Relaxed structures from a DFT study of interstitial O near the interface of amorphous HfO2 on amorphous In2O3

They can include metastable forms and reference structures, such as a clean host or a free molecule. Learned potentials proposed many of the starting structures, and made any amorphous part.

A periodic cell (Hf80In104O317, charge -1, net moment 1 μB), relaxed in HSE06:
501
Lattice="11 11 0 -11 11 0 0 0 26.2338" pbc="T T T"
O -0.166 20.502 0.041
Hf -5.605 5.625 0.218
Hf 5.401 5.601 0.158
Hf -3.277 8.134 0.244
Hf 7.645 8.196 0.237
O 5.774 9.532 0.228
O -0.065 4.48 0.28
O -1.517 7.159 0.32
O -5.219 9.549 0.263
O 3.696 6.518 0.431
O -1.566 18.217 0.374
O 0.961 11.76 0.536
O 3.686 17.563 0.539
In -1.252 11.156 0.628
In 9.746 11.249 0.65
O -10.008 11.845 0.571
O -0.141 15.559 0.622
In 1.679 5.626 0.651
O -3.334 11.8 0.668
O 7.648 11.93 0.747
O 2.477 14.501 0.746
In 1.741 16.58 0.814
O 2.633 3.65 0.975
O 2.702 9.695 1.059
O -8.393 9.629 1.184
In 4.214 8.335 1.303
In -6.712 8.415 1.316
In 0.648 2.878 1.416
In -5.296 11.445 1.383
In 5.697 11.371 1.432
In 0.602 13.758 1.425
O 6.286 7.242 1.488
O -4.666 7.258 1.549
O -7.264 12.296 1.588
O 3.749 12.277 1.564
O -2.351 9.371 1.682
O 8.577 9.444 1.669
O -1.188 1.944 1.94
In -0.281 8.315 1.919
O -1.221 12.809 1.934
O -5.577 15.72 1.942
In 7.842 13.907 1.984
In -3.058 13.993 2.023
O 5.463 15.763 2.027
In -0.419 19.473 1.951
O 1.398 7.118 2.123
In 2.078 11.119 2.445
In -8.922 11.206 2.464
O -4.928 13.168 2.547
In 4.063 14.229 2.473
O 0.789 17.839 2.451
In -6.86 14.172 2.642
O 5.977 13.134 2.663
O 0.773 4.61 2.784
O 2.587 15.874 2.843
O -2.879 4.764 3.1
O 0.36 9.963 3.094
O -2.866 15.937 3.105
O 0.27 21.124 3.126
O 1.234 1.938 3.318
O 4.098 7.696 3.293
O -6.829 7.783 3.331
O 5.835 10.262 3.253
O -5.331 10.372 3.257
O 1.314 12.859 3.289
In -4.76 17.122 3.266
In -4.583 6.136 3.358
In -3.463 9.445 3.384
O -0.091 14.872 3.378
In -0.899 16.744 3.393
In -0.91 5.381 3.63
In 7.769 9.14 3.588
O -1.071 7.435 3.699
In 2.353 6.594 3.845
O -1.522 18.775 3.821
In 2.413 17.701 3.883
In -0.83 1.524 4.028
O 8.18 13.146 4.02
O -2.831 13.259 4.027
O 3.304 4.622 4.062
In -0.761 12.807 4.06
O -3.836 7.76 4.404
O 6.555 7.78 4.466
O 2.789 10.616 4.483
O -8.251 10.694 4.51
In 6.453 12.02 4.489
O 3.759 13.788 4.519
In 1.729 14.754 4.485
In 1.46 3.657 4.597
In -4.703 12.167 4.551
O -6.705 13.173 4.603
In 4.477 9.2 4.796
O -0.698 3.521 4.882
In -6.708 9.215 4.877
O 8.107 10.643 4.915
O -3.112 10.691 4.961
In 0.907 9.704 5.107
O -4.998 16.159 5.111
In 0.919 20.807 5.126
In -3.004 3.857 5.224
In -3.105 14.995 5.229
O -4.809 5.32 5.32
O 0.154 16.937 5.312
O 2.334 8.093 5.4
O 2.261 19.164 5.381
O 1.067 5.667 5.455
O 2.957 16.387 5.471
In -2.041 7.622 5.596
O -0.307 11.534 5.636
O -1.039 14.427 5.572
O -0.293 0.53 5.731
O -1.958 5.583 5.695
In -6.435 14.886 5.816
O 5.106 11.247 5.912
In 3.134 12.15 5.94
O 6.478 13.709 6.031
In 4.623 15.069 5.959
O -2.698 16.801 6.126
In -1.286 18.303 6.086
O -5.894 10.847 6.163
In -7.78 12.015 6.153
O -4.422 13.615 6.17
O 1.598 13.695 6.28
O 1.79 2.612 6.361
In 6.49 6.89 6.402
O -0.613 8.965 6.427
O -0.29 20.022 6.611
O -6.303 8.075 6.653
O 5.009 8.364 6.655
In 9.012 10.37 6.738
In -1.983 10.637 6.663
In -0.404 4.898 6.932
In 2.397 6.679 6.977
O 8.043 8.336 7.147
In -0.179 15.706 7.054
In 2.853 17.808 7.088
O 3.918 5.295 7.18
In -4.875 6.522 7.175
O -3.344 8.036 7.166
O 4.078 13.515 7.4
O 1.934 11.017 7.48
O -6.826 13.457 7.487
In 0.319 1.641 7.55
O -1.272 3.107 7.628
O -9.059 11.012 7.637
In 5.937 12.498 7.635
In 0.393 12.552 7.555
O 4.469 16.345 7.732
O -1.142 13.975 7.785
In -5.242 9.525 7.906
In -4.965 12.568 7.859
O 7.438 11.014 7.993
O 1.372 4.989 8.111
O -3.568 10.931 8.074
O 1.654 16.07 8.055
O -0.828 17.432 8.136
In 5.985 9.432 8.206
O -0.976 6.476 8.25
O -0.837 11.061 8.412
O 10.179 11.098 8.431
In 2.949 3.772 8.549
O -3.645 5.268 8.632
O 1.622 7.696 8.578
In 0.343 9.28 8.587
O 1.797 18.72 8.618
In 0.527 20.366 8.636
In 2.994 14.685 8.715
O 4.733 11.072 8.824
O -3.435 16.107 8.78
O -6.263 11.109 9.005
In -2.664 18.125 9.045
In -2.713 7.258 9.098
O 6.196 7.554 9.054
O -4.965 7.835 9.105
O 1.513 2.265 9.381
In -2.295 3.535 9.409
O 1.587 13.179 9.408
O 6.608 13.461 9.429
In 2.733 11.346 9.486
In -2.205 14.554 9.503
In -8.29 11.494 9.624
O -4.383 13.452 9.64
In 0.566 6.101 9.659
In 0.766 17.131 9.665
O -1.313 19.822 9.693
O -1.421 8.892 9.752
In 8.716 10.806 9.961
In -2.345 10.859 10.041
O 4.11 4.296 10.136
O -0.448 15.475 10.105
In 6.002 15.544 10.05
In -4.894 15.593 10.116
O -0.652 4.504 10.255
O 1.459 9.97 10.336
O 6.697 9.957 10.408
O 4.089 15 10.381
O -9.521 10.05 10.458
In 5.723 11.832 10.648
O -1.651 1.82 10.671
O -1.626 12.825 10.694
O -4.338 10.105 10.85
In -5.399 11.956 10.858
In 0.364 2.918 11.107
In -5.317 8.037 11.149
In 5.781 7.961 11.111
In 0.465 13.933 11.149
O -3.063 7.342 11.202
O 3.66 7.449 11.203
O 3.765 11.926 11.248
O -3.008 18.31 11.186
O -3.27 4.203 11.326
O -7.391 7.439 11.266
O 0.5 7.172 11.426
O -7.372 12.236 11.373
O -3.165 15.242 11.42
O 0.522 18.192 11.431
O 1.729 4.696 11.605
O 1.741 15.809 11.564
O -5.258 5.926 11.653
O 5.787 5.917 11.735
In -1.29 8.285 11.849
In 2.06 8.599 11.76
In -1.258 19.265 11.797
In 2.047 19.618 11.848
In 3.711 5.429 11.929
O 9.001 10.255 12.046
In 3.703 16.423 12.019
O -1.999 10.285 12.125
O 6.779 12.074 12.371
O -4.273 12.252 12.53
In -2.667 13.577 12.487
In 8.267 13.562 12.451
O 0.948 1.591 12.724
In -3.346 5.86 12.687
In -3.266 16.88 12.731
O 1.218 12.785 12.787
O -0.762 3.672 12.944
In 0.219 5.502 12.881
In 3.289 13.055 12.882
O -0.719 14.685 12.893
In 0.285 16.537 12.97
O 5.845 8.741 13.109
In -3.912 10.298 13.14
In -7.962 13.299 13.093
O -6.501 14.72 13.123
O -5.192 8.685 13.168
O 4.431 14.689 13.183
O 0.194 8.999 13.328
In 7.236 10.255 13.31
In 10.511 11.027 13.254
O 0.209 20.096 13.295
O -1.49 6.753 13.387
O -1.437 17.799 13.403
O 3.103 9.035 13.505
O -7.886 9.099 13.558
In -0.837 10.737 13.784
O 9.257 12.528 14.017
O 3.994 6.097 14.133
O -1.677 12.586 14.06
O 7.165 14.371 14.182
O 4.005 17.107 14.19
O 1.674 3.829 14.252
O -3.747 14.436 14.254
O 1.491 15.146 14.348
Hf 0.226 13.66 14.542
Hf 0.126 2.642 14.61
O -4.238 5.924 14.562
O 3.718 11.934 14.57
O -7.333 12.03 14.62
O -4.238 16.991 14.551
O 0.786 6.333 14.737
Hf -6.486 8.126 14.726
Hf 4.527 8.079 14.663
O -2.201 9.286 14.682
O 8.727 9.277 14.703
O 0.848 17.579 14.734
In 2.241 10.393 14.755
In -8.737 10.456 14.837
Hf -5.535 15.294 14.794
Hf 5.408 15.283 14.833
O 0.508 0.551 15.12
O 0.553 11.527 15.145
Hf -0.521 19.066 15.117
Hf -0.524 7.903 15.151
O -4.067 11.309 15.152
O 6.9 11.344 15.162
Hf 2.48 5.465 15.5
Hf 2.439 16.551 15.546
Hf 7.944 13.178 15.641
O -1.333 3.581 15.689
O 1.196 8.806 15.717
Hf -3.001 13.177 15.67
O -1.265 14.57 15.702
O -4.767 8.388 15.774
O 6.168 8.383 15.794
O 1.216 19.898 15.769
O 3.656 3.846 15.937
O 3.594 14.879 15.96
O 3.833 9.728 16.064
O -7.095 9.769 16.065
Hf -6.044 11.624 16.202
Hf 4.918 11.591 16.204
O -1.787 6.459 16.269
O 3.354 7.173 16.293
O -5.051 13.567 16.306
O 5.896 13.578 16.294
O -1.747 17.516 16.263
Hf -3.851 6.784 16.435
Hf -3.822 17.82 16.421
O 3.371 18.236 16.357
Hf -2.933 9.992 16.511
Hf 8.098 10.053 16.505
O 0.906 2.434 16.621
O -1.807 11.724 16.59
O 9.151 11.803 16.606
O 0.97 13.437 16.581
O -5.29 5.33 16.717
O -5.247 16.335 16.685
O -1.008 9.171 16.903
O -0.949 20.352 16.928
Hf -1.622 4.691 17.314
Hf -1.571 15.725 17.28
Hf 0.108 0.747 17.394
O 1.794 5.038 17.359
Hf 2.307 8.52 17.357
Hf 0.147 11.799 17.407
O 1.762 16.087 17.405
Hf 2.272 19.528 17.425
O -2.973 3.191 17.511
O -4.736 10.683 17.487
O 6.25 10.673 17.469
O -2.922 14.213 17.512
Hf 2.601 3.098 17.636
O -7.322 12.146 17.637
O 3.649 12.14 17.622
Hf 2.587 14.15 17.645
O -3.258 8.309 17.785
O 7.818 8.349 17.759
O -9.464 10.409 17.917
O 1.489 10.384 17.907
Hf -4.729 14.971 17.997
Hf 6.238 14.959 18.022
O 0.708 7.455 18.125
O -3.334 16.606 18.245
O 0.672 18.493 18.184
O -3.36 5.578 18.267
O -6.569 14.423 18.554
O 4.41 14.397 18.583
O -0.362 4.422 18.769
O -2.5 10.304 18.821
O 8.482 10.343 18.831
O -0.37 15.437 18.795
Hf -1.081 19.602 18.838
Hf -1.037 8.567 18.85
O -0.894 1.509 19.043
O 1.518 1.654 18.958
O -0.902 12.528 19.042
O 1.51 12.67 18.953
Hf -4.429 9.631 19.134
Hf 6.568 9.645 19.125
O -7.822 9.019 19.249
O 3.204 9.021 19.188
Hf 1.239 5.797 19.341
O 5.851 7.815 19.424
Hf -8.066 11.13 19.394
Hf 2.93 11.13 19.371
Hf 1.217 16.817 19.401
O -5.192 7.821 19.477
O 2.155 3.865 19.617
O 3.163 6.26 19.586
O 3.142 17.273 19.636
O 2.137 14.883 19.652
O -1.957 7.155 19.907
O -6.021 10.706 19.917
O 4.977 10.716 19.898
O -1.922 18.158 19.922
Hf 0.259 2.894 20.12
Hf 0.243 13.911 20.137
O -4.836 15.438 20.085
O 6.127 15.445 20.104
Hf -3.875 6.377 20.24
Hf -3.833 17.367 20.223
O -0.495 9.87 20.279
O -0.506 20.848 20.296
Hf -2.039 11.545 20.423
Hf 8.958 11.553 20.433
Hf 4.028 7.65 20.543
Hf -6.889 14.623 20.511
Hf 4.091 14.625 20.544
O 0.482 7.404 20.625
Hf -6.994 7.653 20.611
O -3.778 12.751 20.605
O 7.221 12.759 20.6
O 0.527 18.39 20.719
O -7.334 12.665 20.801
O 3.65 12.661 20.804
O 0.303 4.88 21.149
O -3.804 10.202 21.056
O 7.189 10.199 21.059
O -9.064 10.684 21.237
O 1.937 10.682 21.202
O 0.288 15.881 21.203
O -1.396 2.427 21.337
O -2.575 5.1 21.299
O -1.405 13.438 21.343
O -2.555 16.108 21.319
O 5.481 6.619 21.54
Hf -5.357 11.736 21.543
Hf 5.643 11.731 21.54
O -5.541 6.606 21.593
Hf -1.101 6.495 21.832
Hf 0.849 9.042 21.758
Hf -3.534 14.451 21.829
Hf 7.444 14.453 21.828
Hf 0.86 20.043 21.818
O 3.214 4.676 21.948
Hf -1.08 17.502 21.886
O 1.104 2.419 21.973
O -3.207 7.56 21.998
O 1.087 13.434 21.993
O 3.221 15.695 21.984
O -3.169 18.549 22.021
O 2.776 7.99 22.086
O -5.609 13.812 22.132
O 5.39 13.806 22.141
O 2.788 19.013 22.182
O -1.686 11.082 22.376
O 9.314 11.074 22.381
O -0.998 8.478 22.652
O -6.744 10.9 22.735
O 4.262 10.874 22.7
O -0.974 19.479 22.707
Hf -8.518 12.029 22.806
Hf 2.485 12.017 22.777
Hf -2.968 9.526 22.887
Hf 8.042 9.516 22.895
Hf 1.322 4.409 22.976
Hf 1.34 15.407 23.021
O -4.533 4.739 23.215
O 0.615 6.403 23.188
O -4.53 15.74 23.19
Hf -0.773 1.723 23.278
Hf -0.768 12.737 23.289
O 0.662 17.403 23.252
Hf -4.472 6.762 23.419
Hf 6.509 6.76 23.39
O -4.223 11.274 23.509
O 6.776 11.276 23.502
O -2.765 13.737 23.508
O 8.217 13.737 23.505
O -4.865 8.795 23.643
O 6.147 8.792 23.624
Hf -6.558 15.345 23.581
Hf 4.443 15.36 23.629
O -10.186 11.519 23.798
O 0.814 11.523 23.779
O -7.997 13.777 23.79
O 3.033 13.767 23.756
O -0.252 3.599 23.928
O -1.834 6.235 23.894
O 1.135 8.949 23.852
O -1.757 17.221 23.965
O 1.136 19.934 23.955
O 4.615 6.356 24.1
Hf 2.605 7.25 24.083
O -0.191 14.586 24.065
O -6.367 6.37 24.187
Hf 2.594 18.24 24.18
O 2.514 5.173 24.425
Hf -5.988 10.286 24.547
Hf 5.005 10.264 24.53
O 2.542 16.167 24.46
Hf -0.557 7.812 24.704
O -2.461 8.954 24.799
O 8.549 8.983 24.812
O 3.12 11.383 24.806
Hf -0.56 18.818 24.785
O 3.499 8.88 24.931
O -7.878 11.42 24.878
O -7.506 8.906 25.024
O -1.645 12.057 25.006
O 9.332 12.066 25.016
Hf -3.571 12.729 25.095
Hf 7.401 12.73 25.083
In -1.634 4.636 25.219
In -1.545 15.665 25.342
O -4.078 6.534 25.448
O -4.084 17.562 25.405
Hf 1.706 10.117 25.526
O -5.547 12.144 25.535
O 5.455 12.113 25.54
O -6.047 14.861 25.481
O 1.198 7.229 25.607
Hf -9.271 10.14 25.582
O 4.93 14.883 25.55
O 1.186 18.175 25.743
In 3.522 13.17 25.807
In -7.478 13.253 25.864
O -3.147 3.534 26.149
O -0.168 9.431 26.215
O -3.086 14.522 26.183

A periodic cell (Hf80In104O317, charge -2), relaxed in HSE06:
501
Lattice="11 11 0 -11 11 0 0 0 26.2338" pbc="T T T"
Hf 5.373 5.597 0.103
O -0.182 20.494 0.056
Hf 7.622 8.201 0.23
O 5.757 9.533 0.234
O -0.079 4.451 0.294
Hf -5.565 5.598 0.253
O -1.524 7.159 0.323
Hf -3.287 8.127 0.259
O -5.211 9.536 0.267
O 3.659 6.509 0.364
O -1.582 18.222 0.371
O 0.964 11.775 0.518
O -0.095 15.569 0.527
O 3.726 17.541 0.534
In 9.734 11.238 0.64
O -10.022 11.827 0.575
In 1.659 5.606 0.656
In -1.247 11.164 0.657
O -3.338 11.828 0.701
O 7.646 11.911 0.752
O 2.505 14.495 0.753
In 1.763 16.582 0.804
O 2.629 3.638 0.953
O 2.684 9.722 1.033
O -8.396 9.618 1.184
In 4.156 8.318 1.254
In -6.707 8.402 1.304
In 0.656 2.86 1.422
In -5.315 11.439 1.387
In 0.615 13.779 1.406
O 6.247 7.237 1.457
In 5.705 11.35 1.455
O -4.639 7.224 1.58
O -7.282 12.285 1.581
O 3.768 12.273 1.574
O -2.357 9.37 1.693
O 8.517 9.42 1.697
O -1.194 1.923 1.94
In -0.288 8.297 1.911
O -1.189 12.827 1.939
O -5.586 15.699 1.857
In -3.064 13.922 1.994
In 7.855 13.906 2.036
O 5.548 15.703 2.032
In -0.481 19.458 1.972
O 1.396 7.12 2.088
In 2.07 11.126 2.435
O 0.796 17.859 2.449
In -8.925 11.181 2.471
O -4.964 13.162 2.546
In 4.112 14.212 2.469
In -6.855 14.179 2.636
O 6.01 13.091 2.7
O 0.829 4.62 2.783
O 2.705 15.908 2.809
O -2.779 4.773 2.961
O -2.774 15.889 2.986
O 0.366 9.949 3.066
O 0.217 21.127 3.142
O 3.97 7.746 3.231
O 0.088 14.933 3.22
In -4.599 17.027 3.155
O 1.248 1.918 3.31
O -6.874 7.85 3.311
O 5.795 10.262 3.301
O -5.343 10.361 3.255
O 1.333 12.843 3.305
In -4.43 6.03 3.372
In -3.486 9.421 3.39
In -0.865 16.707 3.388
In -0.898 5.319 3.621
In 7.679 9.088 3.621
O -0.993 7.389 3.713
In 2.299 6.572 3.839
O -1.618 18.729 3.804
In 2.433 17.711 3.853
In -0.811 1.442 3.984
O -2.861 13.177 3.984
O 3.304 4.598 4.06
In -0.74 12.941 4.103
O 8.208 13.136 4.106
O -3.77 7.707 4.391
O 6.431 7.683 4.429
In 1.809 14.734 4.416
O -8.311 10.677 4.521
O 2.783 10.654 4.501
In 6.451 12.03 4.548
O 3.818 13.77 4.531
In 1.482 3.63 4.602
In -4.715 12.148 4.551
O -6.751 13.142 4.607
In 4.385 9.184 4.706
O -0.637 3.448 4.8
O -4.955 15.896 4.824
In -6.732 9.238 4.867
O -3.168 10.621 5
O 8.033 10.587 4.961
In 0.885 9.725 5.078
In 0.866 20.746 5.143
In -3.093 14.928 5.229
O -4.752 5.3 5.336
O 0.065 16.999 5.312
O 2.283 8.108 5.366
O 2.939 16.374 5.443
O 2.251 19.151 5.38
O 1.169 5.627 5.505
O -1.142 14.422 5.536
In -2.708 3.646 5.59
In -1.989 7.587 5.572
O -0.31 11.541 5.629
O -0.337 0.486 5.731
O -1.836 5.54 5.727
In -6.42 14.874 5.784
O 5.125 11.259 6.027
In 3.129 12.162 5.981
In 4.665 15.086 5.951
O -5.924 10.859 6.15
In -7.798 12.007 6.137
O 6.535 13.698 6.124
In -1.47 18.246 6.084
O -4.432 13.56 6.185
O 1.559 13.732 6.249
O -2.938 16.805 6.15
In 6.185 6.718 6.317
O 1.76 2.604 6.415
O -0.592 8.956 6.431
O -6.273 8.089 6.618
O 4.827 8.38 6.595
In -1.97 10.622 6.641
O -0.399 19.965 6.604
In 8.923 10.317 6.784
O 4.371 5.636 6.912
In -0.146 15.591 6.888
In -0.227 5.016 7.027
In 2.656 6.829 7.008
In 2.87 17.808 7.048
In -4.837 6.529 7.118
O 7.894 8.347 7.136
O -3.278 8.01 7.158
O -1.358 3.174 7.433
O 4.057 13.56 7.408
In 0.261 1.605 7.498
O 1.955 11.066 7.521
In 0.375 12.56 7.548
O -6.83 13.528 7.474
O -9.098 10.977 7.598
In 5.902 12.529 7.712
O 4.475 16.39 7.683
In -5.196 9.492 7.885
In -4.976 12.552 7.863
In 5.83 9.496 8.021
O 1.622 16.09 8.03
O 1.678 5.094 8.09
O -3.557 10.925 8.053
O 7.375 10.977 8.113
O -0.881 14.1 8.143
O -1.011 17.328 8.098
O -0.803 6.529 8.35
O -0.826 11.048 8.4
O 10.105 11.126 8.427
O 1.731 18.764 8.497
O -3.558 5.275 8.561
O 1.754 7.744 8.605
In 0.359 9.235 8.584
In 0.472 20.414 8.587
In 2.868 3.571 8.672
In 2.969 14.726 8.731
O -6.259 11.057 8.938
O 4.707 11.115 8.941
O -3.507 16.137 8.883
In -2.837 18.183 8.995
In -2.643 7.243 9.078
O -4.945 7.782 9.079
O 6.082 7.791 9.124
O 1.499 2.131 9.398
In -2.26 3.518 9.352
O 1.581 13.205 9.413
O 6.607 13.528 9.444
In 0.593 17.245 9.433
In -8.271 11.365 9.582
In 2.694 11.382 9.567
In -2.098 14.764 9.613
In 0.785 6.063 9.744
O -1.401 8.891 9.735
O -4.449 13.393 9.681
O -1.37 19.856 9.673
O -0.435 4.309 9.904
In -2.324 10.848 9.994
In 8.625 10.833 10.039
In 6.087 15.64 10.013
O 4.054 4.296 10.141
In -4.939 15.467 10.176
O 4.167 15.127 10.294
O -9.515 9.963 10.411
O 1.413 9.992 10.381
O -0.383 15.671 10.497
O -1.685 1.812 10.631
O -4.264 10.021 10.75
In 5.573 12.065 10.746
O -1.616 12.855 10.73
O 6.609 10.164 10.809
In -5.331 11.805 10.831
In 0.393 2.891 11.142
In -5.254 8.029 11.142
In 0.402 13.751 11.117
O -3.142 4.285 11.243
O -3.028 7.323 11.182
In 5.695 8.011 11.151
O -3.05 18.344 11.159
O -7.362 7.394 11.276
O 3.605 7.458 11.252
O -7.299 12.079 11.3
O 3.608 12.178 11.331
O 0.591 18.105 11.32
O 0.491 7.194 11.448
O 1.69 4.818 11.523
O -3.18 15.212 11.464
O -5.189 5.935 11.672
O 5.75 5.913 11.709
In -1.245 19.253 11.716
In -1.284 8.279 11.839
In 2.025 8.633 11.826
O 1.955 15.26 11.849
In 2.049 19.567 11.837
In 3.68 5.444 11.96
In 3.776 16.389 12.001
O -1.96 10.289 12.074
O 8.921 10.206 12.169
O 6.695 12.358 12.421
In 8.335 13.634 12.41
O -4.263 12.141 12.536
In -2.708 13.534 12.532
In 0.252 16.366 12.605
In -3.289 5.859 12.712
In -3.323 16.91 12.69
O 1.166 1.787 12.779
O -0.755 3.703 12.841
O 0.95 12.475 12.787
In 0.264 5.532 13
In -7.793 13.12 13.007
In 3.004 13.376 12.998
O -0.711 14.572 12.972
In 6.966 10.405 13.05
O -6.555 14.714 13.11
O -5.176 8.722 13.161
O 5.825 8.696 13.171
O 4.566 14.692 13.169
O 0.199 19.958 13.203
O 0.205 9.061 13.317
In -3.775 10.25 13.269
O -1.415 17.703 13.268
O -1.468 6.777 13.401
In -0.521 10.982 13.375
O 3.105 9.09 13.533
O -7.907 9.032 13.568
In 10.113 10.657 13.809
O 9.319 12.575 13.98
O -1.763 12.495 14.098
O 4.023 6.098 14.174
O -3.831 14.395 14.242
O 7.293 14.53 14.156
O 4.043 17.063 14.172
O 1.485 4.113 14.303
O 1.72 14.718 14.412
O 0.925 17.259 14.437
Hf 0.193 2.618 14.549
O 3.687 12.047 14.548
O -4.24 6.027 14.557
O -7.328 11.941 14.63
O -4.168 16.97 14.557
Hf -6.46 8.078 14.707
Hf 4.505 8.116 14.727
O -2.249 9.297 14.7
Hf 0.142 13.611 14.66
O 0.837 6.559 14.755
In -8.78 10.363 14.845
In 2.275 10.491 14.779
Hf -5.576 15.322 14.802
Hf 5.476 15.319 14.807
O 9.011 9.178 14.936
Hf -0.455 18.679 14.919
Hf -0.514 8.065 15.147
O 6.984 11.302 15.078
O -10.482 11.478 15.103
O -4.107 11.324 15.202
O 0.512 11.537 15.208
Hf 2.443 5.522 15.526
Hf 2.484 16.431 15.486
O -1.274 3.608 15.641
Hf 7.98 13.23 15.575
Hf -3.059 13.17 15.685
O -1.331 14.572 15.705
O 1.077 19.704 15.725
O 6.159 8.339 15.847
O -4.814 8.404 15.826
O 1.223 8.929 15.751
O 3.613 3.859 15.901
O 3.882 9.78 16.037
O 3.688 14.878 16.008
O -7.151 9.709 16.078
Hf -6.057 11.591 16.22
Hf 4.931 11.643 16.152
O 5.947 13.584 16.219
O -1.658 17.449 16.21
O -1.752 6.52 16.27
O 3.345 7.222 16.325
O -5.094 13.573 16.326
O 3.322 18.176 16.289
Hf -3.819 6.825 16.44
Hf -3.774 17.828 16.407
O 0.974 2.384 16.529
Hf -2.914 10.037 16.52
O 9.175 11.904 16.547
Hf 8.184 10.122 16.591
O -5.253 5.36 16.712
O -1.862 11.784 16.658
O 0.862 13.44 16.709
O -5.243 16.362 16.668
O -0.959 9.313 16.937
Hf -1.586 4.718 17.254
Hf -1.586 15.69 17.319
O 1.733 16.067 17.342
O -0.805 20.797 17.301
Hf 0.111 0.695 17.433
O -2.96 3.24 17.447
O 1.767 5.042 17.365
Hf 2.283 8.542 17.391
O 6.254 10.675 17.408
Hf 0.096 11.736 17.434
Hf 2.27 19.498 17.369
O -4.754 10.663 17.511
O -2.954 14.205 17.542
Hf 2.579 3.087 17.603
O 3.637 12.152 17.573
Hf 2.587 14.12 17.647
O 8.005 8.356 17.708
O -7.276 12.176 17.669
O -3.194 8.337 17.782
O -9.302 10.433 17.763
O 1.501 10.383 17.98
Hf -4.752 14.993 17.989
Hf 6.255 14.981 18.004
O 0.694 7.469 18.122
O -3.317 16.624 18.223
O 0.657 18.483 18.18
O -3.338 5.599 18.262
O -6.6 14.488 18.526
O 4.432 14.373 18.583
O -0.373 4.411 18.748
O -2.505 10.321 18.849
O -0.376 15.435 18.818
O 1.494 1.614 18.941
Hf -1.048 8.584 18.859
O 8.34 10.432 18.875
Hf -1.014 19.608 18.902
O 1.527 12.657 19
O -0.918 1.504 19.055
Hf -4.42 9.618 19.144
Hf 6.497 9.692 19.119
O -0.897 12.521 19.074
O -7.854 8.981 19.216
O 3.266 9.034 19.189
Hf 1.221 5.787 19.337
O -5.189 7.804 19.434
O 5.88 7.817 19.39
Hf -8.053 11.101 19.359
Hf 2.927 11.149 19.386
Hf 1.212 16.814 19.384
O 2.131 3.841 19.599
O 3.143 6.26 19.573
O 2.143 14.889 19.62
O 3.138 17.261 19.622
O -1.964 7.176 19.921
O -6.038 10.643 19.941
O 4.982 10.812 19.868
O -1.937 18.153 19.95
Hf 0.24 2.885 20.106
Hf 0.254 13.902 20.143
O -4.834 15.439 20.071
O 6.135 15.454 20.089
Hf -3.87 6.376 20.231
Hf -3.829 17.376 20.223
O -0.499 9.868 20.294
O -0.532 20.886 20.341
Hf -2.05 11.553 20.444
Hf 8.92 11.576 20.446
Hf 4.025 7.634 20.534
Hf -6.905 14.607 20.485
Hf 4.099 14.636 20.538
O 0.478 7.405 20.617
Hf -7 7.655 20.586
O -3.79 12.744 20.605
O 7.204 12.781 20.623
O 0.499 18.427 20.687
O -7.322 12.649 20.763
O 3.633 12.684 20.838
O 0.289 4.877 21.13
O -3.813 10.2 21.069
O 7.119 10.194 21.093
O -9.058 10.673 21.215
O 1.943 10.671 21.207
O 0.306 15.897 21.194
O -1.412 2.446 21.345
O -2.574 5.108 21.3
O -2.556 16.106 21.324
O -1.41 13.445 21.351
O 5.485 6.629 21.525
Hf -5.367 11.725 21.543
O -5.543 6.617 21.565
Hf 5.636 11.752 21.566
Hf -1.105 6.499 21.837
Hf 0.852 9.033 21.763
Hf -3.54 14.449 21.822
Hf 7.443 14.469 21.843
Hf 0.859 20.053 21.833
O 3.207 4.669 21.915
Hf -1.089 17.511 21.884
O 1.097 2.415 21.952
O -3.213 7.561 22.01
O 1.083 13.436 21.996
O 3.211 15.696 21.976
O -3.178 18.556 22.029
O 2.782 7.98 22.078
O -5.62 13.811 22.118
O 5.385 13.829 22.15
O 2.779 19.018 22.158
O -1.694 11.081 22.39
O 9.268 11.093 22.398
O -1.001 8.479 22.657
O -6.758 10.908 22.74
O 4.254 10.86 22.695
O -0.982 19.488 22.715
Hf -8.538 12.023 22.793
Hf 2.485 12.023 22.775
Hf -2.975 9.524 22.896
Hf 8.022 9.522 22.901
Hf 1.316 4.407 22.954
Hf 1.333 15.411 23.018
O -4.542 4.758 23.213
O 0.628 6.403 23.156
O -4.533 15.739 23.17
O 0.665 17.419 23.237
Hf -0.788 1.729 23.279
Hf -0.778 12.737 23.297
Hf -4.508 6.779 23.41
Hf 6.508 6.757 23.387
O -4.237 11.277 23.507
O 6.754 11.286 23.521
O -2.784 13.721 23.5
O 8.205 13.751 23.521
Hf -6.564 15.33 23.547
O -4.885 8.808 23.63
Hf 4.432 15.37 23.63
O 6.142 8.787 23.651
O -10.207 11.512 23.77
O 0.811 11.524 23.779
O -8 13.763 23.765
O 3.025 13.773 23.758
O -0.25 3.603 23.922
O -1.811 6.226 23.906
O 1.135 8.942 23.853
O -0.216 14.595 24.033
O -1.758 17.232 23.96
O 1.135 19.942 23.954
O 4.615 6.344 24.085
Hf 2.596 7.239 24.091
O 4.598 17.39 24.129
Hf 2.586 18.242 24.163
O 2.516 5.158 24.392
Hf -6.003 10.286 24.545
Hf 4.998 10.268 24.537
O 2.529 16.169 24.463
Hf -0.569 7.813 24.708
O -2.481 8.948 24.804
O 8.545 8.999 24.82
O 3.121 11.39 24.795
Hf -0.567 18.823 24.791
O 3.49 8.877 24.935
O -7.902 11.414 24.878
O -7.508 8.901 25.026
O -1.653 12.048 25.017
O 9.327 12.085 25.023
Hf -3.576 12.723 25.094
Hf 7.39 12.743 25.106
In -1.641 4.622 25.229
In -1.561 15.671 25.332
O -4.102 6.549 25.438
O -6.051 14.841 25.438
O -4.079 17.549 25.392
Hf 1.687 10.142 25.511
O -5.552 12.126 25.541
O 4.937 14.888 25.542
O 1.17 7.19 25.591
Hf -9.277 10.124 25.601
O 5.449 12.116 25.558
O 1.198 18.195 25.74
In 3.529 13.168 25.809
In -7.48 13.246 25.852
O -3.162 3.531 26.164
O -0.177 9.437 26.208
O -3.089 14.51 26.156
